formula	space group	case	theory	remark	surface energy per unit area [J/m^2]
rhombohedral CaSiGe	R3m	(11-20)-oriented surface, 11.7 Å film	r2SCAN+D3(BJ)	doubtful: it includes the strain energy of another functional's geometry	1.17
cubic AuIn2	Fm-3m	(110)-oriented surface, 9.2 Å film	PET-OMAD-S (machine-learned potential)	-	0.69